First-principles data

Compound; Space group; Theory; Result
Ca₆SnO₈; Fm3̄m; HSE06 hybrid DFT; "calculated smallest valence-to-conduction band separation at the same k-point 4.94 eV; volumetric mass density 3.75 g cm⁻³; decomposition energy (negative if stable) 3 meV atom⁻¹"
In₂GeTe; I4̄2d; r2SCANh; "calculated smallest valence-to-conduction band separation at the same k-point 0.60 eV; bandgap calculated with spin–orbit coupling (SOC) 0.43 eV; volumetric mass density 5.50 g cm⁻³; decomposition energy (negative if stable) -15 meV atom⁻¹"
Ba4Pt3O9; P1; HSE06 hybrid DFT; "calculated smallest valence-to-conduction band separation at the same k-point 3.59 eV; volumetric mass density 8.40 g cm⁻³; decomposition energy (negative if stable) -19 meV atom⁻¹"
barium magnesium niobate (Ba₃MgNb₂O₉); P6₃/mmc; HSE06 hybrid DFT; calculated smallest valence-to-conduction band separation at the same k-point 4.57 eV